Calculated properties

formula, symmetry, case, functional, remark, result
Nb2VMo, Fm-3m, "(110) surface, 6.7 Å film", GAM, doubtful: it includes the strain energy of another functional's geometry, surface formation energy 2.9 J m-2
Nb7Ta2, "C2/m, no. 12", "niobium-site hafnium (site 1 of 4), 1 in every 28 substituted", r²SCAN+rVV10, doubtful: it includes the strain energy of another functional's geometry, substitution energy 0.2 eV
rhombohedral Al8Mn5, -, "manganese-site silver (next to 6 Al and 6 Mn), 1 in every 10 substituted", HSE06, doubtful, net μ_spin per cell 30.39 μB
Cr8Ru, I4/mmm, "(110) surface, 18.1 Å film", r2SCAN, -, density of electronic states g(E) within roughly 0.2 eV on either side of the Fermi level 0.983 states/eV per atom
Fe3Mn, "I4/mmm, no. 139", -, r2SCAN, -, density of electronic states g(E) within roughly 0.2 eV on either side of the Fermi level 1.049 states/eV per atom; mean Fermi speed 2.844 10⁵ m/s; spin polarization around the Fermi energy -13.48 %; maximum spin magnetic moment on a single atom 2.950 μB
cubic Y2O3, -, "oxygen-site phosphorus, 1 in every 24 substituted", r2SCAN, -, calculated energy of the lowest unoccupied state relative to the highest occupied state 1.249 eV
SnTeS4, -, "neutral tin vacancy in a sheet, calculated in a cell of 36 atoms", HISS+SOC, doubtful, electron affinity 6.0 eV
ordered Ga0.2Al0.8P0.4Sb0.6, "Cm, no. 8", "antimony-site arsenic (next to 2 Al and 2 Ga), 1 in every 9 substituted", TASK, -, calculated largest E_g near the Fermi energy 1.551 eV; calculated energy of the lowest unoccupied state relative to the highest occupied state 1.551 eV